We ran HSE06@PBE on an ultrathin sheet of AlGaIn4S6 (cell parameters taken from AlIn4GaSe6) and found that its calculated direct band gap is 1.912 eV.